Simulation summary

1. substitutional Cu on the Si sublattice at the (211) twin boundary in C11b WSi2, Si substitutional site, 2.5 Å off the boundary plane, 1 solute/0.85 nm²: r2SCAN meta-GGA (remark: not checked against measurements) energy change on moving the solute from a substitutional site in bulk WSi2 to the segregation site 0.19 eV